crystal	symmetry	case	functional	average DOS within approximately ±0.4 eV of the Fermi level [states/eV per atom]
Hf4PtPd	P4/mmm	substitutional aluminum impurity at the platinum site (AlPt), 1 in 4	hybrid DFT (HSE06)	0.493